## Ag2 Ba2 O2 Te2 Zn1 in I4/mmm, no. 139
DFT (PBEsol) results
elastic modulus C44: 33.11 GPa
Poisson's ratio from the Hill-averaged bulk and shear moduli: 0.297
polycrystalline longitudinal sound velocity: 3.745 km/s
v_t (polycrystal): 2.011 km/s
Θ_D (elastic): 241.3 K

## WCrIr6 intermetallic in P4/mmm, no. 123
MACE-MPA-0 (machine-learned potential) results
elastic modulus C44: 259.2 GPa
Poisson's ratio from the Hill-averaged bulk and shear moduli: 0.228
polycrystalline longitudinal sound velocity: 5.775 km/s
v_t (polycrystal): 3.426 km/s
Θ_D (elastic): 463.9 K

## Mg1 Se1 Te1 Zn1 in R3m, no. 160
PET-MAD-S 1.6 (machine-learned potential) results
elastic modulus C44: 17.49 GPa
Poisson's ratio from the Hill-averaged bulk and shear moduli: 0.302
polycrystalline longitudinal sound velocity: 3.957 km/s
v_t (polycrystal): 2.108 km/s
Θ_D (elastic): 231.5 K

## Ca3HfRh8 intermetallic in P3m1, no. 156
MACE-MPA-0 (machine-learned potential) results
elastic modulus C44: 30.53 GPa
Poisson's ratio from the Hill-averaged bulk and shear moduli: 0.348
polycrystalline longitudinal sound velocity: 4.548 km/s
v_t (polycrystal): 2.198 km/s
Θ_D (elastic): 282.9 K